- an adatom of Ni on free-standing monolayer 2H-WS2: HSE06 (remark: such sites, shapes and spins missed their lab check) μ_spin, net, at charge +1 1 μB, dNN(Ni–S), q = +1 2.25 angstrom, vertical distance of Ni above the outermost atomic plane, charge +1 1.24 angstrom, atomic charge of Ni by Bader partitioning, total charge +1 0.64 e, μ_spin, net, at charge 0 0.0 μB, dNN(Ni–S), q = 0 2.11 angstrom
- Si vacancy near the interface of HfO2/SiO2 on Si0.75Ge0.25(001) strained to Si, 7.3 Å into the Si0.75Ge0.25 from interface 1, the upper (001) face of Si0.75Ge0.25 against SiO2, at a site bonded to 2 Ge + 2 Si: HSE06 (remark: one site in one model) M_tot (spin) for charge state -1 1 μB, shortest Si-Ge distance across the vacancy in charge state -1 2.89 angstrom, max. Hirshfeld spin per atom (Si, q = -1) 0.30 μB
- N-vacancy defect near the interface between SiO2 and GaN(1-100), 1.8 Å into the GaN from interface 2, at a site bonded to 4 Ga: HSE06 (remark: one site in one model; the defect moves or rebonds away from this site; a charge may be bound only by the small cell) M_tot (spin) for charge state +2 1 μB, shortest Ga-Ga distance across the vacancy in charge state +2 3.10 angstrom, max. Hirshfeld spin per atom (Ga, q = +2) 0.28 μB
- an O vacancy near the interface of amorphous SiO2 on amorphous InGaZnO4 (model 2), 3.4 Å into the amorphous InGaZnO4 from interface 2, at a site bonded to 1 Ga + 1 In + 1 Zn: HSE06 (remark: one site in one model) M_tot (spin) for charge state 0 0.00 μB, shortest Ga-In distance across the vacancy in charge state 0 2.76 angstrom
- interstitial hydrogen near the SiO2-on-Si0.75Ge0.25(110) interface, Si0.75Ge0.25 strained to Si, 8.5 Å into the Si0.75Ge0.25 from interface 2, bonded to 2 Si at charge +1, bonded to 1 Si at charge -1: HSE06 (remark: one site in one model) M_tot (spin) for charge state 0 1 μB, d_min of the H atom (bond to Si, q = 0) 1.593 angstrom, partial charge of the hydrogen atom from intrinsic atomic orbitals, charge state 0 -0.12 e, max. Hirshfeld spin per atom (Ge, q = 0) 0.22 μB
- a C dangling bond (backed by three C, a C on a Si site of the top layer) with added F near the interface of SiO2 on the polar faces of 4H-SiC (model 4), 1.1 Å into the 4H-SiC from interface 1, the Si face, (0001), of 4H-SiC against SiO2: HSE06 (remark: one site in one model) M_tot (spin) for charge state 0 0.00 μB, d_min of the F atom (bond to C, q = 0) 1.385 angstrom, partial charge of the fluorine atom from intrinsic atomic orbitals, charge state 0 -0.31 e
- Si dangling bond (three Si back bonds) near the interface of Hf0.5Zr0.5O2/SiO2/Si(001), 0.7 Å into the Si from interface 4, the lower (001) face of Si against SiO2: HSE06 (remark: one site in one model) M_tot (spin) for charge state -1 0.00 μB, shortest interatomic distance from the Si atom to a bonded neighbor, Si, charge state -1 2.355 angstrom, partial charge of the silicon atom from intrinsic atomic orbitals, charge state -1 -0.34 e
- O vacancy near the Al2O3/As-terminated In0.5Ga0.5As(001) interface, 3.6 Å into the amorphous Al2O3 from interface 1, the upper As-terminated (001) face of In0.5Ga0.5As against Al2O3, at a site bonded to 3 Al: HSE06 (remark: one site in one model) M_tot (spin) for charge state 0 0.00 μB, shortest Al-Al distance across the vacancy in charge state 0 2.72 angstrom
- single P atom on freestanding pristine 1L h-BN, where it lands: r²SCAN+rVV10 total spin magnetic moment 3 μB
- Si on an outer site of N in free-standing monolayer MoSi2N4: HSE06 (remark: such sites, shapes and spins missed their lab check) μ_spin, net, at charge -1 0.0 μB
- Mo-substitutional Ni in freestanding ML 2H-MoTe2: HSE06 (remark: the spin is unsure; such sites, shapes and spins missed their lab check) μ_spin, net, at charge +1 3 μB
- near-interface H interstitial in Al2O3/Si(001), 7.9 Å into the Si from interface 2, the lower (001) face of Si against Al2O3, bonded to 2 Si at charge +1, bonded to 1 Si at charge -1: HSE06 (remark: one site in one model) M_tot (spin) for charge state -1 0.00 μB, d_min of the H atom (bond to Si, q = -1) 1.672 angstrom, partial charge of the hydrogen atom from intrinsic atomic orbitals, charge state -1 -0.23 e
- twofold-coordinated N with a dangling bond (bonded to two Si) near Si3N4/GaN interfaces on polar GaN faces, 3.3 Å into the amorphous Si3N4 from interface 1, the Ga face, (0001), of GaN against Si3N4: HSE06 (remark: one site in one model; the defect moves or rebonds away from this site) M_tot (spin) for charge state -1 0.00 μB, d_min of the N atom (bond to Si, q = -1) 1.709 angstrom, partial charge of the nitrogen atom from intrinsic atomic orbitals, charge state -1 -1.14 e
- fluorine–oxygen-vacancy complex in the vicinity of the Si(001)–Si4O5N2 interface, 0.3 Å into the amorphous Si4O5N2 from interface 1: HSE06 (remark: one site in one model) M_tot (spin) for charge state 0 1 μB, d_min of the F atom (bond to Si, q = 0) 1.577 angstrom, partial charge of the fluorine atom from intrinsic atomic orbitals, charge state 0 -0.54 e, max. Hirshfeld spin per atom (Si, q = 0) 0.55 μB
- oxygen vacancy near the a-HfO2/a-InGaZn4O7 interface, 5.4 Å into the amorphous HfO2 from interface 1, at a site bonded to 3 Hf: HSE06 (remark: one site in one model) M_tot (spin) for charge state 0 0.00 μB, shortest Hf-Hf distance across the vacancy in charge state 0 3.31 angstrom
- free-standing 2H-WSe2 monolayer containing Cr_W beside V_Se: HSE06 (remark: such sites, shapes and spins missed their lab check) μ_spin, net, at charge +1 3 μB, dNN(Cr–Se), q = +1 2.41 angstrom, atomic charge of Cr by Bader partitioning, total charge +1 1.03 e, dNN(Cr–Se), q = 0 2.43 angstrom, atomic charge of Cr by Bader partitioning, total charge 0 1.03 e, dNN(Cr–Se), q = -1 2.44 angstrom
- O-vacancy defect near the Hf0.5Zr0.5O2(100) (orthorhombic)/Al2O3 (amorphous) interface, 0.0 Å into the amorphous Al2O3 from interface 1, at a site bonded to 2 Al + 1 Hf + 1 Zr: HSE06 (remark: one site in one model) M_tot (spin) for charge state -1 1 μB, shortest Al-Al distance across the vacancy in charge state -1 2.87 angstrom, max. Hirshfeld spin per atom (Zr, q = -1) 0.54 μB
- an In dangling bond (backed by two P and one O) near the interface of Al2O3 on In-terminated InP(001), 0.3 Å into the InP from interface 2, the lower cation-terminated (001) face of InP against Al2O3: HSE06 (remark: one site in one model) M_tot (spin) for charge state 0 1 μB, d_min of the In atom (bond to O, q = 0) 2.169 angstrom, partial charge of the indium atom from intrinsic atomic orbitals, charge state 0 0.55 e, max. Hirshfeld spin per atom (In, q = 0) 0.40 μB
- one H2 molecule on free-standing monolayer h-BN with a single B vacancy, dissociated and chemisorbed: rev-vdW-DF2 on r²SCAN+rVV10 geometries (remark: one such state, which may not be the lowest) total spin magnetic moment 1 μB
- Si dangling bond (backed by two Si and one O) with Sb in place of the Si near the interface of HfO2/SiO2 on Si(001), 0.6 Å into the Si from interface 1, the upper (001) face of Si against SiO2: HSE06 (remark: one site in one model) M_tot (spin) for charge state 0 0.00 μB, d_min of the Sb atom (bond to O, q = 0) 2.014 angstrom, partial charge of the antimony atom from intrinsic atomic orbitals, charge state 0 0.61 e
- a Si dangling bond (backed by three O) near the interface of SiO2 on Si(001) (model 3), 3.6 Å into the amorphous SiO2 from interface 2: HSE06 (remark: one site in one model) M_tot (spin) for charge state -1 0.00 μB, d_min of the Si atom (bond to O, q = -1) 1.73 angstrom, partial charge of the silicon atom from intrinsic atomic orbitals, charge state -1 0.82 e
- interstitial hydrogen near the interface between amorphous HfO2 and the underlying amorphous In3GaZn2O8, 6.2 Å into the amorphous HfO2 from interface 2, bonded to 1 O at charge +1, bonded to 3 Hf at charge -1: HSE06 (remark: one site in one model) M_tot (spin) for charge state -1 0.00 μB, d_min of the H atom (bond to Hf, q = -1) 1.951 angstrom, partial charge of the hydrogen atom from intrinsic atomic orbitals, charge state -1 -0.24 e
- interstitial hydrogen near the interface between amorphous Al2O3 and the underlying amorphous SiO2, 3.6 Å into the amorphous SiO2 from interface 2, bonded to 1 O at charge +1, bonded to 1 Si at charge -1: HSE06 (remark: one site in one model) M_tot (spin) for charge state -1 0.00 μB, d_min of the H atom (bond to Si, q = -1) 1.476 angstrom, partial charge of the hydrogen atom from intrinsic atomic orbitals, charge state -1 -0.21 e
- Si vacancy near the interface of coherently strained Si0.5Ge0.5 on a Si(001) substrate, 2.0 Å into the Si from interface 1, at a site bonded to 4 Si: HSE06 (remark: one site in one model) M_tot (spin) for charge state +2 0.00 μB, shortest Si-Si distance across the vacancy in charge state +2 3.75 angstrom